First-principles data

Calculations on the initial uptake of RuO4 after the inhibitor 1,2,4-triazole (100 Pa; a layer with a one-molecule gap in each cell wherever it stays) on clean Ru(0001) compared with amorphous SiO2 with an OH density of 4.1 nm⁻² (10 Pa precursor partial pressure) with transition-state theory on rev-vdW-DF2//r2SCAN+rVV10 (no better than guessing on published processes) (remark: this method missed its lab check on sticking probabilities; first steps on ideal surfaces, not a film's selectivity; one patch of a glass that a learned potential made; the limits are for a further step that takes 1 s or no time; the slab has a lower form; this approach missed its lab check on selectivity; uptake on Ru(0001) may be too high) yield a lower limit of log10 r_uptake(Ru(0001)) − log10 r_uptake(SiO2) at 150 °C of 12.2, a lower limit of log10 r_uptake(Ru(0001)) − log10 r_uptake(SiO2) at 250 °C of 10.7, a lower limit of log10 r_uptake(Ru(0001)) − log10 r_uptake(SiO2) at 350 °C of 9.6, an upper limit of log10 of the uptake rate on Ru(0001) over that on SiO2 at 150 °C of 24.7, an upper limit of log10 of the uptake rate on Ru(0001) over that on SiO2 at 250 °C of 23.1 and an upper limit of log10 of the uptake rate on Ru(0001) over that on SiO2 at 350 °C of 21.9.